First-principles data

Within binary-encounter-Bethe (BEB) theory on G0W0 levels//ωB97X-D3(BJ), gaseous Si(OH)(OMe)3 (name: hydroxytrimethoxysilane) (remark: not checked against measurements) is found to have a k_iz (Maxwellian, T_e = 2 eV) of 2.3e-16 m³/s, a k_iz (Maxwellian, T_e = 3 eV) of 2.4e-15 m³/s, a k_iz (Maxwellian, T_e = 5 eV) of 1.8e-14 m³/s and a k_iz (Maxwellian, T_e = 10 eV) of 1.1e-13 m³/s.
Within binary-encounter-Bethe (BEB) theory on G0W0 levels//ωB97X-D3(BJ), gaseous SnCl3(NEtMe) (name: trichloro(ethylmethylamido)tin) (remark: not checked against measurements) is found to have a k_iz (Maxwellian, T_e = 2 eV) of 4.7e-16 m³/s, a k_iz (Maxwellian, T_e = 3 eV) of 4.3e-15 m³/s, a k_iz (Maxwellian, T_e = 5 eV) of 3.1e-14 m³/s and a k_iz (Maxwellian, T_e = 10 eV) of 1.7e-13 m³/s.
gaseous MnO3Cl (name: chlorotrioxomanganese) was studied in binary-encounter-Bethe (BEB) theory on G0W0 levels//ωB97X-D3(BJ) (remark: not checked against measurements), where its k_iz (Maxwellian, T_e = 2 eV) equals 9.6e-17 m³/s, its k_iz (Maxwellian, T_e = 3 eV) equals 1.1e-15 m³/s, its k_iz (Maxwellian, T_e = 5 eV) equals 9.5e-15 m³/s and its k_iz (Maxwellian, T_e = 10 eV) equals 5.9e-14 m³/s.
Within binary-encounter-Bethe (BEB) theory on G0W0 levels//ωB97X-D3(BJ), gaseous Si(iBu)F2 (name: difluoro(isobutyl)silicon) (remark: not checked against measurements) is found to have a k_iz (Maxwellian, T_e = 2 eV) of 2.6e-16 m³/s, a k_iz (Maxwellian, T_e = 3 eV) of 2.3e-15 m³/s, a k_iz (Maxwellian, T_e = 5 eV) of 1.7e-14 m³/s and a k_iz (Maxwellian, T_e = 10 eV) of 9.8e-14 m³/s.
Within binary-encounter-Bethe (BEB) theory on Hartree-Fock orbitals with an ωB97M-V threshold, gaseous Mn(iPr-amd)2 (name: bis(N,N'-diisopropylacetamidinato)manganese) (remark: not checked against measurements; its ionization threshold is unsure) is found to have a k_iz (Maxwellian, T_e = 2 eV) of 1.8e-15 m³/s, a k_iz (Maxwellian, T_e = 3 eV) of 1.1e-14 m³/s, a k_iz (Maxwellian, T_e = 5 eV) of 6.5e-14 m³/s and a k_iz (Maxwellian, T_e = 10 eV) of 3.4e-13 m³/s.
Within binary-encounter-Bethe (BEB) theory on G0W0 levels//ωB97X-D3(BJ), gaseous PhCOOH (name: benzoic acid) (remark: not checked against measurements) is found to have a k_iz (Maxwellian, T_e = 2 eV) of 4.3e-16 m³/s, a k_iz (Maxwellian, T_e = 3 eV) of 3.5e-15 m³/s, a k_iz (Maxwellian, T_e = 5 eV) of 2.3e-14 m³/s and a k_iz (Maxwellian, T_e = 10 eV) of 1.2e-13 m³/s.
Within binary-encounter-Bethe (BEB) theory on G0W0 levels//ωB97X-D3(BJ), gaseous WOF (name: fluorooxotungsten) (remark: not checked against measurements) is found to have a k_iz (Maxwellian, T_e = 2 eV) of 2.3e-16 m³/s, a k_iz (Maxwellian, T_e = 3 eV) of 1.8e-15 m³/s, a k_iz (Maxwellian, T_e = 5 eV) of 1.1e-14 m³/s and a k_iz (Maxwellian, T_e = 10 eV) of 5.4e-14 m³/s.
gaseous ZrCl3 (name: zirconium trichloride) was studied in binary-encounter-Bethe (BEB) theory on G0W0 levels//ωB97X-D3(BJ) (remark: not checked against measurements), where its k_iz (Maxwellian, T_e = 2 eV) equals 4.1e-16 m³/s, its k_iz (Maxwellian, T_e = 3 eV) equals 3.3e-15 m³/s, its k_iz (Maxwellian, T_e = 5 eV) equals 2.2e-14 m³/s and its k_iz (Maxwellian, T_e = 10 eV) equals 1.1e-13 m³/s.
gaseous TeO2Cl2 (name: dichlorodioxotellurium) was studied in binary-encounter-Bethe (BEB) theory on Hartree-Fock orbitals with an ωB97M-V threshold (remark: not checked against measurements), where its k_iz (Maxwellian, T_e = 2 eV) equals 8e-17 m³/s, its k_iz (Maxwellian, T_e = 3 eV) equals 1e-15 m³/s, its k_iz (Maxwellian, T_e = 5 eV) equals 9.6e-15 m³/s and its k_iz (Maxwellian, T_e = 10 eV) equals 6.3e-14 m³/s.
gaseous Te(NHMe)2 (name: bis(methylamido)tellurium) was studied in binary-encounter-Bethe (BEB) theory on G0W0 levels//ωB97X-D3(BJ) (remark: not checked against measurements), where its k_iz (Maxwellian, T_e = 2 eV) equals 1.1e-15 m³/s, its k_iz (Maxwellian, T_e = 3 eV) equals 6.4e-15 m³/s, its k_iz (Maxwellian, T_e = 5 eV) equals 3.2e-14 m³/s and its k_iz (Maxwellian, T_e = 10 eV) equals 1.4e-13 m³/s.
gaseous GeClI3 (name: chlorotriiodogermane) was studied in binary-encounter-Bethe (BEB) theory on G0W0 levels//ωB97X-D3(BJ) (remark: not checked against measurements), where its k_iz (Maxwellian, T_e = 2 eV) equals 9.9e-16 m³/s, its k_iz (Maxwellian, T_e = 3 eV) equals 7.6e-15 m³/s, its k_iz (Maxwellian, T_e = 5 eV) equals 4.4e-14 m³/s and its k_iz (Maxwellian, T_e = 10 eV) equals 2e-13 m³/s.
Within binary-encounter-Bethe (BEB) theory on G0W0 levels//ωB97X-D3(BJ), gaseous Al(NEtMe2) (name: (ethyldimethylamine)aluminium) (remark: not checked against measurements) is found to have a k_iz (Maxwellian, T_e = 2 eV) of 5.9e-15 m³/s, a k_iz (Maxwellian, T_e = 3 eV) of 1.9e-14 m³/s, a k_iz (Maxwellian, T_e = 5 eV) of 6e-14 m³/s and a k_iz (Maxwellian, T_e = 10 eV) of 1.9e-13 m³/s.
gaseous TiCl(OMe)2 (name: chlorodimethoxotitanium) was studied in binary-encounter-Bethe (BEB) theory on G0W0 levels//ωB97X-D3(BJ) (remark: not checked against measurements), where its k_iz (Maxwellian, T_e = 2 eV) equals 4.2e-16 m³/s, its k_iz (Maxwellian, T_e = 3 eV) equals 3.4e-15 m³/s, its k_iz (Maxwellian, T_e = 5 eV) equals 2.2e-14 m³/s and its k_iz (Maxwellian, T_e = 10 eV) equals 1.1e-13 m³/s.
gaseous MoCp2(NH2) (name: amidobis(cyclopentadienyl)molybdenum) was studied in binary-encounter-Bethe (BEB) theory on G0W0 levels//ωB97X-D3(BJ) (remark: not checked against measurements), where its k_iz (Maxwellian, T_e = 2 eV) equals 4.2e-15 m³/s, its k_iz (Maxwellian, T_e = 3 eV) equals 1.8e-14 m³/s, its k_iz (Maxwellian, T_e = 5 eV) equals 7.7e-14 m³/s and its k_iz (Maxwellian, T_e = 10 eV) equals 3e-13 m³/s.
gaseous SbHMe (name: hydrido(methyl)antimony) was studied in binary-encounter-Bethe (BEB) theory on G0W0 levels//ωB97X-D3(BJ) (remark: not checked against measurements), where its k_iz (Maxwellian, T_e = 2 eV) equals 6e-16 m³/s, its k_iz (Maxwellian, T_e = 3 eV) equals 3.7e-15 m³/s, its k_iz (Maxwellian, T_e = 5 eV) equals 1.9e-14 m³/s and its k_iz (Maxwellian, T_e = 10 eV) equals 7.9e-14 m³/s.
gaseous C2F2 (name: difluoroacetylene) was studied in binary-encounter-Bethe (BEB) theory on G0W0 levels//ωB97X-D3(BJ) (remark: not checked against measurements), where its k_iz (Maxwellian, T_e = 2 eV) equals 7.1e-17 m³/s, its k_iz (Maxwellian, T_e = 3 eV) equals 6.6e-16 m³/s, its k_iz (Maxwellian, T_e = 5 eV) equals 4.9e-15 m³/s and its k_iz (Maxwellian, T_e = 10 eV) equals 3e-14 m³/s.